| formula | space group | system | functional | remark | result |
|---|---|---|---|---|---|
| zinc-blende BP | F-43m | Si on P's site, charge -1, no free-carrier scattering, 1e20 defects/cm³ | r2SCAN + T-matrix and Boltzmann transport | this method missed its lab check on dopants that give free carriers; the change in the bonds probably reaches beyond the atoms calculated | κ_lat at 300 K with boundary scattering (L = 20 nm) 33.5 W m⁻¹ K⁻¹; κ_lat at 300 K with boundary scattering (L = 100 nm) 101 W m⁻¹ K⁻¹; κ_lat at 300 K with boundary scattering (L = 1000 nm) 254 W m⁻¹ K⁻¹ |
| wurtzite AlN | P63mc | Sb on Al's site, charge +2, no free-carrier scattering, 1e20 defects/cm³, averaged over directions | PBEsol (partly with r2SCAN force constants) + T-matrix and Boltzmann transport | the same calculation in r2SCAN missed its lab check on dopants that give free carriers; the defect's scattering is probably a little low | κ_lat at 300 K with boundary scattering (L = 20 nm) 27.1 W m⁻¹ K⁻¹; κ_lat at 300 K with boundary scattering (L = 100 nm) 53.1 W m⁻¹ K⁻¹; κ_lat at 300 K with boundary scattering (L = 1000 nm) 79.6 W m⁻¹ K⁻¹ |
| GaInO₄Zn | R3m | hydrogen replacing oxygen, ordered model, O site with 1 Ga and 3 Zn neighbors, q = +1, without phonon-carrier scattering, isotropic average | PBEsol (partly with r2SCAN force constants) + T-matrix and Boltzmann transport | the same calculation in r2SCAN missed its lab check on dopants that give free carriers; the defect's scattering is probably a little low; the real, disordered material conducts heat much less well | lattice thermal conductivity at 300 K for a defect concentration of 1 × 10¹⁷ cm⁻³ 23.2 W m⁻¹ K⁻¹; κph (T = 300 K, n_def = 1 × 10¹⁸ cm⁻³) 23.2 W m⁻¹ K⁻¹; lattice thermal conductivity κl (300 K, 1e19 defects/cm³) 22.6 W m⁻¹ K⁻¹; κL at 300 K with 1 × 10²⁰ defects/cm³ 19.4 W m⁻¹ K⁻¹; lattice thermal conductivity at 300 K for a defect concentration of 1 × 10²¹ cm⁻³ 12.9 W m⁻¹ K⁻¹ |
| diamond (C) | - | silicon at an interstitial site, charge q = 0, 2S = 2 | r2SCAN + T-matrix and Boltzmann transport | this method missed its lab check; leaves out scattering by the defect's spin or reorientation; rough, as it's largely extrapolated to long waves | lattice thermal conductivity at 300 K for a defect concentration of 1 × 10²¹ cm⁻³ 178 W m⁻¹ K⁻¹ |
| 4H-CSi | P6₃mc | oxygen replacing carbon, 4H, hexagonal carbon site, +1 charge state with 1 unpaired electron, defect density 1e20 cm⁻³, electron-phonon scattering neglected, isotropic average | PBEsol (partly with r2SCAN force constants) + T-matrix and Boltzmann transport | the same calculation in r2SCAN missed its lab check on dopants that give free carriers; the defect's scattering is probably a little low; leaves out scattering by the defect's spin or reorientation; from a small supercell, whose images affect the defect strongly | κ_lat at 300 K with boundary scattering (L = 20 nm) 24.3 W m⁻¹ K⁻¹; κ_lat at 300 K with boundary scattering (L = 100 nm) 50.0 W m⁻¹ K⁻¹; κ_lat at 300 K with boundary scattering (L = 1000 nm) 88.0 W m⁻¹ K⁻¹ |
| ZB InP | - | platinum replacing indium, charge state -1, free-carrier scattering neglected | HSE06 (partly with r2SCAN force constants) + T-matrix and Boltzmann transport | the same calculation in r2SCAN missed its lab check on dopants that give free carriers; the defect's scattering is probably a little low; rough, as its electronic state depends on the k-points; the force constants are rough | lattice thermal conductivity at 300 K for a defect concentration of 1 × 10¹⁷ cm⁻³ 70.9 W m⁻¹ K⁻¹; κph (T = 300 K, n_def = 1 × 10¹⁸ cm⁻³) 64.6 W m⁻¹ K⁻¹; lattice thermal conductivity κl (300 K, 1e19 defects/cm³) 43.3 W m⁻¹ K⁻¹; κL at 300 K with 1 × 10²⁰ defects/cm³ 20.8 W m⁻¹ K⁻¹; lattice thermal conductivity at 300 K for a defect concentration of 1 × 10²¹ cm⁻³ 8.52 W m⁻¹ K⁻¹ |
| diamond cubic Si | Fd3̄m | fluorine on a lattice site, neutral charge state, 1 unpaired electron, off-site F, resembling a vacancy–interstitial pair, defect concentration 1 × 10²⁰ cm⁻³ | r2SCAN + T-matrix and Boltzmann transport | this method missed its lab check; leaves out scattering by the defect's spin or reorientation; rough, as its spin state depends on the k-points; rough, as an atom is too loosely held to be harmonic | κ_lat at 300 K with boundary scattering (L = 20 nm) 11.6 W m⁻¹ K⁻¹; κ_lat at 300 K with boundary scattering (L = 100 nm) 18.8 W m⁻¹ K⁻¹; κ_lat at 300 K with boundary scattering (L = 1000 nm) 25.1 W m⁻¹ K⁻¹ |
| beta-Ga₂O₃ | C2/m | vacancy on O's site, threefold-coordinated O site with two octahedral Ga neighbors, charge state +2, free-carrier scattering neglected, defect concentration 1×10²⁰ cm⁻³, lattice parameters b < c < a | HSE06 (partly with r2SCAN force constants) + T-matrix and Boltzmann transport | the same calculation in r2SCAN missed its lab check on dopants that give free carriers; the defect's scattering is probably a little low; a lower structure may have been missed; this charge state may not be the stable one | κL along a at 300 K 9.07 W m⁻¹ K⁻¹; κL along b at 300 K 13.7 W m⁻¹ K⁻¹; lattice thermal conductivity κL along c* at 300 K 12.0 W m⁻¹ K⁻¹ |